Q: What does DFT-r2SCAN give for the Σ19 (532)[-111] symmetric tilt grain boundary in bcc Nb (remark: may depend on the cell's size)?
A: The shortest Nb-Nb distance is 2.56 Å.